According to optB88-vdW//rev-vdW-DF2, the surface reaction BH3_ads → BH2_ads + H_ads on Ir(211) with 3.7 × 10¹⁴ cm⁻² of preadsorbed B (periodic surface cell of 1.09 square nanometres) (remark: the same calculation in rev-vdW-DF2 missed its lab check on clean surfaces' barriers; an adsorbed state may be short-lived; no saddle was found on the path; the top lies below the separated reactants or products) has an energy at the proposed path's maximum minus that of the non-interacting adsorbed products of -0.03 eV.

According to optB88-vdW//rev-vdW-DF2, the reaction AlH(CH3)2* → AlH(CH3)* + CH3* on Al-terminated γ-TiAl(110) precovered with 7.3 I per nm² (1.37 nm² cell) (remark: the same calculation in rev-vdW-DF2 missed its lab check on clean surfaces' barriers; the surface itself rearranges; an adsorbed state may be short-lived; the layer rearranges into a lower form than its reference; the layer has a lower arrangement that the search missed; the barrier may be too high, as the path starts above the reactants' lowest state; counts from the reactant's rearranged layer; the top may be too high, as its layer is in a higher form than the reactant's; the search may have missed a lower arrangement of the layer; may include a further rebuilding of the surface; no saddle was found on the path) has an energy at the proposed path's maximum minus that of the non-interacting adsorbed products of 0.90 eV.

According to RPBE//rev-vdW-DF2, SiH2Cl2* dissociation into SiHCl2* and H* on Si-terminated NbSi2(10-12) with 9.1 preadsorbed Cl atoms per nm² (periodic surface cell of 1.53 square nanometres) (remark: the surface itself rearranges; the layer rearranges into a higher form than its reference, and a lower one may exist; the layer rearranges into a lower form than its reference; the layer has a lower arrangement that the search missed; counts from the reactant's rearranged layer; the top may be too high, as its layer is in a higher form than the reactant's; the search may have missed a lower arrangement of the layer; may include a further rebuilding of the surface; the barrier may be far too high, as the top wasn't joined to the reactant; no saddle, as the path falls straight to the products) has an energy at the proposed path's maximum minus that of the non-interacting adsorbed products of 1.58 eV.

According to r²SCAN+rVV10//rev-vdW-DF2, the reaction H2* → 2 H* on Ru(10-15) precovered with 2.4 PhEt per nm² (1.69 nm² cell, PhEt: ethylbenzene) (remark: the same calculation in rev-vdW-DF2 missed its lab check on clean surfaces' barriers; getting through the layer probably has a higher barrier; no saddle, as the path falls straight to the products) has an energy at the proposed path's maximum minus that of the non-interacting adsorbed products of 1.43 eV and a top of the proposed energy profile, with the gas-phase reactant as the zero of energy of -0.06 eV.

According to rev-vdW-DF2, cleavage of H2O2* to 2 OH* on Mo(110) at 2.3 EtCp nm⁻² precoverage (periodic surface cell of 1.75 square nanometres) (remark: this method missed its lab check on clean surfaces' barriers; no saddle, as the path falls straight to the products; the top lies below the separated reactants or products) has an energy at the proposed path's maximum minus that of the non-interacting adsorbed products of 5.27 eV.

At the RPBE//rev-vdW-DF2 level, the dissociation of adsorbed RhF4 into adsorbed RhF3 and F on Al/Rh-terminated RhAl(110) with 7.9 preadsorbed C atoms per nm² (periodic surface cell of 1.01 square nanometres) (remark: the surface itself rearranges; a bond is so stretched that an adsorbate may be little more than its pieces; the layer rearranges into a lower form than its reference; an adsorbed state may be short-lived; the layer rearranges into a higher form than its reference, and a lower one may exist; the layer has a lower arrangement that the search missed; counts from the reactant's rearranged layer; may include a further rebuilding of the surface; the layer is metastable; no saddle was found on the path; further bonds break past the saddle) shows an energy at the proposed path's maximum minus that of the non-interacting adsorbed products of 2.25 eV.

At the optB88-vdW//rev-vdW-DF2 level, the reaction Al(CH3)3* → Al(CH3)2* + CH3* on Al/Ir-terminated IrAl(110) precovered with 2.9 CH2CHCH2 per nm² (1.02 nm² cell) (remark: the same calculation in rev-vdW-DF2 missed its lab check on clean surfaces' barriers; no saddle, as the path falls straight to the products) shows an energy at the proposed path's maximum minus that of the non-interacting adsorbed products of 0.68 eV and a top of the proposed energy profile, with the gas-phase reactant as the zero of energy of -1.40 eV.